Simulation summary

free pair of neutral boron and tungsten atoms, lowest state found, E(AB) − E(A) − E(B)
functional: scalar-relativistic r2SCAN
remark: not checked against measurements; lacks spin-orbit coupling, which matters here
interaction energy (1.3 Å apart): 6.714 eV
interaction energy (1.4 Å apart): 2.569 eV
interaction energy (1.5 Å apart): -0.001 eV
interaction energy (1.6 Å apart): -1.546 eV
interaction energy (1.8 Å apart): -2.775 eV

free pair of neutral iodine and osmium atoms, lowest state found, E(AB) − E(A) − E(B)
functional: scalar-relativistic ωB97M-V
remark: not checked against measurements; lacks spin-orbit coupling, which matters here
interaction energy (1.2 Å apart): 135.6 eV
interaction energy (1.3 Å apart): 88.78 eV
interaction energy (1.4 Å apart): 57.45 eV
interaction energy (1.5 Å apart): 36.74 eV
interaction energy (1.6 Å apart): 23.08 eV
interaction energy (1.8 Å apart): 7.674 eV

free pair of neutral magnesium and yttrium atoms, lowest state found, E(AB) − E(A) − E(B)
functional: scalar-relativistic CCSD(T)
remark: not checked against measurements; less sure, as one determinant describes the pair poorly
interaction energy (1.5 Å apart): 17.46 eV
interaction energy (1.8 Å apart): 7.183 eV
interaction energy (2 Å apart): 4.177 eV
interaction energy (2.2 Å apart): 2.406 eV
interaction energy (2.6 Å apart): 0.777 eV

free pair of neutral yttrium and gold atoms, lowest state found, E(AB) − E(A) − E(B)
functional: scalar-relativistic ωB97M-V
remark: not checked against measurements
interaction energy (0.8 Å apart): 673.1 eV
interaction energy (0.9 Å apart): 407.7 eV
interaction energy (1 Å apart): 250.9 eV
interaction energy (1.1 Å apart): 157.2 eV
interaction energy (1.2 Å apart): 99.88 eV
interaction energy (1.3 Å apart): 63.99 eV

free pair of neutral lithium and sulfur atoms, lowest state found, E(AB) − E(A) − E(B)
functional: scalar-relativistic r2SCAN
remark: not checked against measurements
interaction energy (0.25 Å apart): 805.5 eV
interaction energy (0.3 Å apart): 568.5 eV
interaction energy (0.35 Å apart): 408.6 eV
interaction energy (0.4 Å apart): 296.7 eV
interaction energy (0.45 Å apart): 217.6 eV
interaction energy (0.5 Å apart): 161.3 eV

an isolated pair of neutral Na and Rh atoms, lowest electronic state found, relative to the separate atoms
functional: scalar-relativistic CCSD(T)
remark: not checked against measurements
interaction energy (0.25 Å apart): 5641.9 eV
interaction energy (0.3 Å apart): 3678.9 eV
interaction energy (0.35 Å apart): 2534.3 eV
interaction energy (0.4 Å apart): 1821.1 eV
interaction energy (0.45 Å apart): 1327.6 eV
interaction energy (0.5 Å apart): 967.8 eV

an isolated pair of neutral Cl and Lu atoms, lowest electronic state found, relative to the separate atoms
functional: scalar-relativistic CCSD(T)
remark: not checked against measurements; less sure, as one determinant describes the pair poorly
interaction energy (1 Å apart): 127.8 eV
interaction energy (1.1 Å apart): 82.92 eV

isolated Cs⁰–Cs⁰ atom pair, lowest state found, E(AB) − E(A) − E(B)
functional: scalar-relativistic MP2
remark: not checked against measurements
interaction energy (4 Å apart): -0.061 eV

free pair of neutral iron and ruthenium atoms, lowest state found, E(AB) − E(A) − E(B)
functional: scalar-relativistic ωB97M-V
remark: not checked against measurements
interaction energy (2 Å apart): -1.013 eV

free pair of neutral fluorine and iodine atoms, lowest state found, E(AB) − E(A) − E(B)
functional: scalar-relativistic r2SCAN
remark: not checked against measurements
interaction energy (1.8 Å apart): -2.827 eV

an isolated pair of neutral He and Cd atoms, lowest electronic state found, relative to the separate atoms
functional: scalar-relativistic Hartree-Fock
remark: not checked against measurements
interaction energy (2.2 Å apart): 0.641 eV
interaction energy (2.4 Å apart): 0.405 eV
interaction energy (2.6 Å apart): 0.255 eV
interaction energy (2.8 Å apart): 0.160 eV
interaction energy (3 Å apart): 0.099 eV
interaction energy (3.25 Å apart): 0.054 eV

free pair of neutral beryllium and copper atoms, lowest state found, E(AB) − E(A) − E(B)
functional: scalar-relativistic Hartree-Fock
remark: not checked against measurements
interaction energy (0.1 Å apart): 8265.3 eV
interaction energy (0.125 Å apart): 5763.6 eV
interaction energy (0.15 Å apart): 4199.4 eV
interaction energy (0.2 Å apart): 2400.1 eV
interaction energy (0.25 Å apart): 1469.3 eV
interaction energy (0.3 Å apart): 954.0 eV